CsNb2Te4 in Pmm2; r2SCAN, for the best-conducting or the mean polarisation; energy of the lowest plasmon for the best-conducting or the mean polarisation 0.70 eV
orthorhombic calcium silver silicide Ca$_2$AgSi$_3$ in No. 69; r2SCAN, for the best-conducting or the mean polarisation; energy of the lowest plasmon for the best-conducting or the mean polarisation 13.56 eV
cubic Nb$_2$PtAl intermetallic in No. 225; r2SCAN, for the best-conducting or the mean polarisation; energy of the lowest plasmon for the best-conducting or the mean polarisation 18.38 eV
hexagonal zirconium nickel telluride Zr$_6$NiTe$_2$ in No. 189; r2SCAN, for the best-conducting or the mean polarisation (remark: above a zero of ε1 at 0.99 eV that is too damped to count); energy of the lowest plasmon for the best-conducting or the mean polarisation 17.76 eV